Computed values

crystal  symmetry  theory  mixing energy relative to Si$_{3}$N$_{4}$ and Ge$_{3}$N$_{4}$ in the Fd$\bar{3}$m structure [meV per atom]
Si2GeN4  Fd-3m  MACE-MPA-0 (machine-learned potential)  -56.96
ordered Si$_{2.5}$Ge$_{0.5}$N$_{4}$  No. 166  PBE  38.76